When In5AlN6 (space group Cm) (uniaxial strain ε = +2.25% along [100]) is calculated with DFT-PBEsol, the a-axis lattice constant is 13.03 Å, the b is 3.437 Å, the c-axis length is 8.150 Å, the calculated density is 6.453 g/cc, the avg. NN distance rNN is 2.070 Å and the shortest N nearest-neighbour distance is 1.898 Å.

We ran DFT-PBE on TaVS5 (space group I4mm) (at 1 GPa) and found that its a-axis lattice constant is 6.307 Å, its c-axis length is 11.00 Å, its calculated density is 2.976 g/cc, its avg. NN distance rNN is 2.222 Å, its shortest Ta nearest-neighbour distance is 2.250 Å and its distance from tantalum to the furthest atom in its first coordination sphere is 2.348 Å.

When WTi4C5 (space group R-3m) is calculated with DFT-PBE, the a-axis lattice constant is 3.065 Å, the c-axis length is 37.73 Å, the calculated density is 7.068 g/cc, the avg. NN distance rNN is 2.163 Å, the shortest Ti nearest-neighbour distance is 2.155 Å and the distance from titanium to the furthest atom in its first coordination sphere is 2.184 Å.

When Rb2NaVO4 (space group P21/m) is calculated with PBE+U, the a-axis lattice constant is 6.100 Å, the b is 6.140 Å, the c-axis length is 8.033 Å and the conventional unit cell angle β is 93.10 degrees.

When Ga5AlN6 (space group Cm) (at 5 GPa) is calculated with DFT-PBE, the a-axis lattice constant is 11.70 Å, the b is 3.175 Å, the c-axis length is 7.543 Å, the calculated density is 5.647 g/cc, the avg. NN distance rNN is 1.928 Å and the shortest Ga nearest-neighbour distance is 1.940 Å.

When GeGa4Te7 (space group P-3m1) is calculated with rev-vdW-DF2, the a-axis lattice constant is 4.122 Å, the c-axis length is 21.73 Å, the calculated density is 6.466 g/cc, the avg. NN distance rNN is 2.828 Å, the shortest Ga nearest-neighbour distance is 2.762 Å and the distance from gallium to the furthest atom in its first coordination sphere is 3.046 Å.

When InGaAl4N6 (space group Cm) is calculated with DFT-PBE, the a-axis lattice constant is 16.76 Å, the b is 3.204 Å, the c-axis length is 5.202 Å, the calculated density is 4.475 g/cc, the avg. NN distance rNN is 1.925 Å and the conventional unit cell angle β is 90.20 degrees.

We ran DFT-PBEsol on PtNiGeSi (space group Pmn21) (+3% uniaxial strain along [010]) and found that its a-axis lattice constant is 3.440 Å, its b is 5.675 Å, its c-axis length is 5.807 Å, its calculated density is 10.38 g/cc, its avg. NN distance rNN is 2.398 Å and its shortest Ni nearest-neighbour distance is 2.351 Å.

We ran DFT-PBE on GaAlSe3 (space group C2/m) and found that its a-axis lattice constant is 16.43 Å, its b is 3.858 Å, its c-axis length is 7.469 Å, its calculated density is 4.798 g/cc, its avg. NN distance rNN is 2.471 Å and its conventional unit cell angle β is 102.8 degrees.

We ran DFT-PBEsol on Y2AuCuSb4 (space group P-4m2) (biaxial ε∥ = +1%, (001) plane) and found that its a-axis lattice constant is 4.338 Å, its c-axis length is 9.703 Å, its calculated density is 8.417 g/cc, its avg. NN distance rNN is 2.935 Å, its shortest Cu nearest-neighbour distance is 2.760 Å and its distance from copper to the furthest atom in its first coordination sphere is 3.266 Å.

We ran DFT-r2SCAN on PtPdGeSi (space group P21/m) (biaxial ε∥ = -0.5%, (100) plane) and found that its a-axis lattice constant is 5.689 Å, its b is 3.588 Å, its c-axis length is 6.111 Å, its calculated density is 10.71 g/cc, its avg. NN distance rNN is 2.449 Å and its shortest Si nearest-neighbour distance is 2.410 Å.

When Sr2Zr7O16 (space group R-3) is calculated with DFT-PBEsol, the a-axis lattice constant is 6.390 Å, the c-axis length is 26.72 Å, the calculated density is 5.641 g/cc and the avg. NN distance rNN is 2.118 Å.

We ran PBE+D3(BJ) on W3MoSe8 (space group Imm2) (biaxial ε∥ = +0.5%, (001) plane) and found that its a-axis lattice constant is 3.297 Å, its b is 25.67 Å, its c-axis length is 5.675 Å, its calculated density is 8.847 g/cc, its avg. NN distance rNN is 2.533 Å and its shortest Se nearest-neighbour distance is 2.529 Å.

When Ga2PAs (space group Pmn21) (-1% biaxial strain in the (001) plane) is calculated with DFT-PBEsol, the a-axis lattice constant is 3.886 Å, the b is 7.774 Å, the c-axis length is 5.584 Å, the calculated density is 4.830 g/cc, the avg. NN distance rNN is 2.367 Å and the shortest As nearest-neighbour distance is 2.423 Å.

When TiVO4 (space group Pnc2) (-3% uniaxial strain along [001]) is calculated with DFT-r2SCAN (remark: doubtful: the run may have ended in a false, metastable or unconverged electronic or spin state), the a-axis lattice constant is 4.903 Å, the b is 4.555 Å, the calculated density is 4.557 g/cc, the avg. NN distance rNN is 1.857 Å, the shortest V nearest-neighbour distance is 1.847 Å and the distance from vanadium to the furthest atom in its first coordination sphere is 2.008 Å.

We ran DFT-PBE on AgPd2Sb2 (space group P-3m1) (at 2 GPa) and found that its a-axis lattice constant is 3.255 Å, its c-axis length is 21.87 Å, its calculated density is 9.336 g/cc, its avg. NN distance rNN is 2.761 Å and its avg. NN distance at the Pd site (12 neighbors) is 3.022 Å.

When Ti2RuAl3 (space group I-4m2) (biaxial ε∥ = +1.2%, (001) plane) is calculated with DFT-PBEsol, the a-axis lattice constant is 4.073 Å, the c-axis length is 22.37 Å, the calculated density is 4.973 g/cc, the avg. NN distance rNN is 2.663 Å, the shortest Al nearest-neighbour distance is 2.569 Å and the distance from aluminum to the furthest atom in its first coordination sphere is 2.921 Å.

When HfTiVN3 (space group I4mm) (biaxial ε∥ = +2.4%, (001) plane) is calculated with DFT-r2SCAN, the a-axis lattice constant is 3.121 Å, the c-axis length is 12.91 Å, the calculated density is 8.431 g/cc, the avg. NN distance rNN is 2.063 Å, the shortest V nearest-neighbour distance is 2.031 Å and the distance from vanadium to the furthest atom in its first coordination sphere is 2.263 Å.

We ran DFT-PBEsol on Au3CuSi4 (space group P2/m) (remark: doubtful) and found that its a-axis lattice constant is 5.320 Å.

We ran DFT-r2SCAN on Ag2AuSn (space group P3m1) (at p = 8 GPa) and found that its a-axis lattice constant is 2.987 Å, its c-axis length is 28.15 Å, its calculated density is 12.17 g/cc, its avg. NN distance rNN is 2.864 Å and its first-shell ⟨d⟩ at the Au site is 2.927 Å.

When Nb2CN (space group C2/m) is calculated with DFT-r2SCAN, the a-axis lattice constant is 13.71 Å, the b is 3.150 Å, the c-axis length is 6.315 Å, the calculated density is 7.946 g/cc, the avg. NN distance rNN is 2.183 Å and the conventional unit cell angle β is 103.2 degrees.

When CdHgPF (space group P-6m2) is calculated with DFT (LDA), the a-axis lattice constant is 4.248 Å, the c-axis length is 5.205 Å, the calculated density is 7.412 g/cc and the avg. NN distance rNN is 2.452 Å.

When MnS2 (space group Fd-3m) (spins ferromagnetic) is calculated with DFT-PBEsol, the a-axis lattice constant is 9.343 Å, the calculated density is 3.878 g/cc and the avg. NN distance rNN is 2.301 Å. As measured, MnS2 (pyrite, Pa-3) has a density of 3.4835 g/cm³ (293 K, X-ray lattice constant).

We ran DFT-PBE on Ni2GeAs (space group Pmmn) and found that its a-axis lattice constant is 3.671 Å, its b is 4.979 Å and its c-axis length is 6.241 Å.

We ran DFT-PBE on TaVO5 (space group Pmn21) (biaxial ε∥ = +1.5%, (100) plane) and found that its a-axis lattice constant is 3.713 Å, its b is 4.040 Å, its c-axis length is 12.67 Å, its calculated density is 5.451 g/cc, its avg. NN distance rNN is 1.784 Å and its shortest Ta nearest-neighbour distance is 1.820 Å.

When a 2D sheet of Hg2MoO4 is calculated with DFT-PBE, the a-axis lattice constant is 5.006 Å, the b is 8.012 Å, the avg. NN distance rNN is 1.911 Å and the thickness between the outermost atoms is 4.555 Å.

We ran DFT-PBEsol on Ga3AlSb4 (space group Pmm2) and found that its a-axis lattice constant is 4.339 Å, its b is 8.680 Å, its c-axis length is 6.106 Å, its calculated density is 5.222 g/cc, its avg. NN distance rNN is 2.649 Å and its shortest Sb nearest-neighbour distance is 2.644 Å.

When InAgF2Cl2 (space group P4mm) is calculated with PBE+D3(BJ), the a-axis lattice constant is 3.702 Å, the c-axis length is 7.954 Å, the calculated density is 5.051 g/cc, the avg. NN distance rNN is 2.430 Å, the shortest F nearest-neighbour distance is 2.112 Å and the distance from fluorine to the furthest atom in its first coordination sphere is 2.112 Å.

We ran DFT-PBEsol on PdPtNi6 (space group Pmm2) (nonmagnetic calculation) and found that its a-axis lattice constant is 4.167 Å, its b is 5.054 Å, its c-axis length is 4.379 Å, its calculated density is 11.77 g/cc and its avg. NN distance rNN is 2.483 Å.

When rhombohedral LiNbO3 (space group R3c) (biaxial ε∥ = +3%, (0001) plane) is calculated with DFT (LDA), the a-axis lattice constant is 5.224 Å, the c-axis length is 13.45 Å, the calculated density is 4.634 g/cc, the avg. NN distance rNN is 1.933 Å, the shortest Li nearest-neighbour distance is 2.099 Å and the distance from lithium to the furthest atom in its first coordination sphere is 2.246 Å. As measured, unstrained LiNbO3 (hexagonal, R3c) has a = 5.147, c = 13.862 Å. As measured, unstrained LiNbO3 (point group 3m, R3c) has a density of 4.7 g/cm³ (single crystal).

When chalcopyrite ZnGeP2 is calculated with DFT-r2SCAN, the a-axis lattice constant is 5.444 Å, the c-axis length is 10.72 Å, the calculated density is 4.178 g/cc and the avg. NN distance rNN is 2.339 Å. Experimentally, ZnGeP2 (I-42d) has a = 5.465, c = 10.708 Å (chalcopyrite, single crystal) and a density of 4.12 g/cm³ (single crystal).

We ran DFT-r2SCAN on cubic double perovskite Sr2CdWO6 (at p = 2 GPa) and found that its a-axis lattice constant is 8.215 Å, its calculated density is 6.798 g/cc, its avg. NN distance rNN is 2.138 Å and its avg. NN distance at the Cd site (6 neighbors) is 2.199 Å.